Simulation summary

Task: estimate the r²SCAN-D4//ωB97X-D3(BJ) result for the gas-phase ligand exchange SiH(CH3)3 + Si(CH3)3(N(CH3)2) → SiH(CH3)2(N(CH3)2) + Si(CH3)4 (remark: not checked against measurements).
Answer: singlet TS enthalpy relative to isolated reactants (T = 298 K) 228.4 kJ/mol

Task: estimate the HSE06 result for interstitial H in amorphous In-Mg-Zn oxide (In:Mg:Zn = 3:1:2) (remark: a learned potential made the glass; not checked against measurements; the RPA puts such levels lower in energy).
Answer: standard deviation across defect sites of the +1/-1 thermodynamic transition level (non-hydride configurations excluded at charge -1) 0.25 eV

Task: estimate the r2SCAN result for a free-standing (110) slab, 1.13 nm thick, of cubic cobalt disilicide (CoSi₂) (Fm3̄m) (6 atomic layers, with 5 N atoms/nm² adsorbed in an ordered layer on the top face, 300 K, current along [1-10], by projection on atomic spheres) (remark: the adsorbed layer is unstable against desorbing as molecules).
Answer: layer-resolved ballistic conductance fraction (layer 6 from the top, mixed Co–Si plane) 21.7 %

Task: estimate the optB88-vdW//rev-vdW-DF2 result for the reaction Sc(MeCp)3* → Sc(cyclo[C(CH2)CHCHCHCH])(MeCp)2* + H* on Al/Sc-terminated Al3Sc(111) precovered with 6.9 H per nm² (2.03 nm² cell) (remark: the same calculation in rev-vdW-DF2 missed its lab check on clean surfaces' barriers; the barrier may be too high, as the path starts above the reactants' lowest state; the search may have missed a lower arrangement of the layer; any barrier to entering the layer is left out).
Answer: saddle-point energy with respect to the gaseous reactant 0.05 eV

Q: What does HSE06 on r²SCAN geometries give for an O atom (bonded to 3 In; 2.69 Å from the defect) at an O vacancy (charge +2; the missing O was bonded to 2 In and 1 Ga; nearest metals In at 2.2 Å, In at 2.2 Å, Ga at 2.9 Å, In at 3.1 Å and Ga at 3.2 Å) in non-crystalline In-Ga oxide of metal composition In:Ga = 2:1 (remark: such values missed their lab check; a learned potential made the glass)?
A: The ¹⁷O quadrupole coupling C_Q (eQV_zz/h) is 5.58 MHz.

Q: What does r2SCAN give for interstitial Cl in Ti2N (P42/mnm) (another low site, Cl next to 6 Ti and 2 N, 1.77 Å from the nearest ideal Ti site) (remark: rough, from a coarse k-mesh)?
A: The V_rel is 11.1 Å³.

Q: What does r²SCAN on r²SCAN+rVV10 geometries give for reacted SiHMe3 (split into C2H7Si (on N) and CH3 (on Ga)) on bare GaN(10-10) (coverage 1.01 per nm²) (remark: other products may be lower)?
A: The adsorption-induced vacuum level shift ΔE_vac (relative to the surface without adsorbate) is -0.57 eV.

Q: What does transition-state theory on PBEsol give for a single H adatom on monolayer h-BN (remark: the same calculation in r2SCAN+rVV10 missed its lab check on barriers; the prefactor is assumed, and may be tenfold off)?
A: The adatom hop rate per path along the easy diffusion direction at 25 °C is 3.5e+10 s⁻¹ and the adatom hop rate per path along the easy diffusion direction at 100 °C is 1.2e+11 s⁻¹.

Task: estimate the ωB97M-V//r²SCAN+rVV10 result for the ligand transfer F* + SiH4 → H* + SiH3F, which hands H to a top Ga atom (originally bonded to 3 F and 2 O) on fluorinated β-Ga₂O₃ (010) surface with an F coverage of 11.6 nm⁻² (1.37 nm² cell) (remark: not checked against measurements; the surface is metastable, as it has a lower form).
Answer: adsorption energy before reaction (negative if bound) -0.59 eV, E_rxn, isolated reactants to isolated products -0.23 eV, energy of reaction from the isolated reactants to the adsorbed products, without desorption -1.08 eV and ΔE_des of the gaseous product 0.85 eV

Q: What does HSE06 on r²SCAN geometries give for a Zn atom (bonded to 4 O at 1.95 to 2.14 Å) in amorphous In-Zn oxide (In:Zn = 1:2) (defect-free, quenched sample 7) (remark: such values missed their lab check; a learned potential made the glass)?
A: The C_Q(⁶⁷Zn) is 24.0 MHz.

Q: What does HSE06 on r²SCAN geometries give for an O atom (bonded to 2 Ga and 2 Zn; 3.33 Å from the defect) at interstitial H (charge -1; as a hydroxyl; nearest metals Ga at 2.4 Å, Zn at 2.5 Å, In at 2.6 Å, Zn at 2.8 Å and Zn at 2.8 Å) in amorphous indium gallium zinc oxide with an atomic ratio of In:Ga:Zn = 1:3:2 (remark: such values missed their lab check; a learned potential made the glass; metals trap two of the electrons, and in HSE06 such forms are almost never as stable as charge +1)?
A: The ¹⁷O quadrupole coupling C_Q (eQV_zz/h) is -3.25 MHz.

Q: What does RPBE//r²SCAN+rVV10 give for the etch step (*Ge)2(*GeH)Ge(SH) + HF(g) + HF(g) → (*Ge)2(*GeH)GeF + HF(g) + H2S(g) (HF replacing SH, with a second HF as the proton's relay) on Ge(100)-(2×1) with one SH and one H on each dimer, all SH on the same side of the dimer row (at a site where one Ge atom starts bonded to S at 2.26, Ge at 2.45, Ge at 2.46, Ge at 2.50 Å, 1.28 nm² cell) (remark: not checked against measurements)?
A: The combined adsorption energy of the two reactant molecules before reaction (negative = exothermic) is -0.23 eV.

Task: estimate the LAK on r²SCAN geometries result for a Zn atom (bonded to 3 O and 1 H; to 4 O without the defect; 1.82 Å from the defect) at interstitial H (charge -1; as H on metal; nearest metals In at 1.7 Å, Zn at 1.8 Å, In at 2.1 Å, In at 3.3 Å and In at 3.4 Å) in non-crystalline In-Zn oxide of metal composition In:Zn = 2:1 (remark: such values missed their lab check; a learned potential made the glass; usually not the lowest form at this charge).
Answer: C_Q(⁶⁷Zn) 53.1 MHz

Q: What does PBEsol give for O diffusion along the coincidence interface of Ir(111) with TiN(001) (matched at 16:11 surface cells, rotated by 4.3°, TiN strained by 3.6% and 0.3%) (remark: the same calculation in r2SCAN missed its lab check; an idealized interface)?
A: The [1̄01] diffusion activation energy, migration plus any defect formation is 1.65 eV, the [12̄1] diffusion activation energy, migration plus any defect formation is 1.65 eV, the change in diffusion activation energy from bulk to boundary (direction of lowest activation energy) is -1.00 eV and the lowest grain-boundary diffusion activation energy relative to bulk, including the segregation energy is -3.69 eV.

Q: What does RPBE//rev-vdW-DF2 give for CH adsorbed on the Al/Cu-terminated (001) surface of η2-CuAl, indexed with b < c < a (remark: the same calculation in rev-vdW-DF2 missed its lab check)?
A: The ΔE_form (ref. CH₄(g) and H₂(g)) is 1.68 eV.

Task: estimate the r2SCAN result for a Zn atom (bonded to 4 O; 3.39 Å from the defect) at an O vacancy (charge 0; the missing O was bonded to 2 Ga and 1 Zn; nearest metals Ga at 1.5 Å, Ga at 1.5 Å, Zn at 2.1 Å, Zn at 3.0 Å and Zn at 3.4 Å) in non-crystalline Ga-Zn oxide of metal composition Ga:Zn = 1:5 (remark: not checked against measurements; a learned potential made the glass; with the core hole its sign may differ).
Answer: initial-state zinc 1s core-electron binding energy minus its mean value in the film without defects 0.07 eV and initial-state contribution to the Zn 1s binding energy shift, referenced to the same atom with no defect present -0.06 eV